Within r²SCAN, an In atom occupying a Mg lattice site in magnesium zinc oxide MgZnO2 (#26) (chemically ordered alloy) is found to have a d_min(In–O), q = +1 of 2.05 Å and an In off-site displacement, q = +1 of 0.03 Å.